Crystal & Space group & Functional & Theoretical E$_g$ (G0W0) [eV] \\
\hline
MgBe2Te3 & Cc & G0W0 from r²SCAN & 3.37 \\